First-principles data

HF with O=C(O)C(F)(F)C(F)(F)F at 120 °C and 15000 Pa was studied in B3LYP-D3(BJ) saddle energies with OrbMol vibrations in Eyring rates (remark: the pressure is the additive's, beside 1,000 Pa of HF), where its nitride etch rate via the additive pathway normalized to the total nitride etch rate equals 1, its log10 of the nitride etching rate in nm min⁻¹ equals 0.34 and its base-10 logarithm of the selectivity for nitride equals 9.02.
Within B3LYP-D3(BJ) saddle energies with OrbMol vibrations in Eyring rates, HF/trifluoroacetic acid at 200 °C and 10000 Pa (remark: the pressure is the additive's, beside 1,000 Pa of HF) is found to have a nitride etch rate via the additive pathway normalized to the total nitride etch rate of 0.99, a log10 of the nitride etching rate in nm min⁻¹ of -0.82 and a base-10 logarithm of the selectivity for nitride of 6.00.